Simulation summary

Within HSE06, Cr on Al's site in wurtzite AlN [P63mc] (charge +2, spin 1/2, about Cs symmetry, nucleus: N with 1 Cr at 1.81 Å and 3 Al at 1.97 to 1.98 Å, 1.81 Å from the atom with the most spin) is found to have an isotropic part of the nitrogen-14 hyperfine tensor of -4.54 MHz, a ¹⁴N dipolar HFCC A_dip (A∥ = A_iso + 2A_dip) of 2.87 MHz, an e²Qq/h (¹⁴N) of -1.04 MHz, an EFG asymmetry (V_xx − V_yy)/V_zz of 0.72, a site spin magnetisation (Voronoi-cell integration) of -0.017 electrons and a s-orbital spin population in the atom's PAW sphere of -0.002 electrons.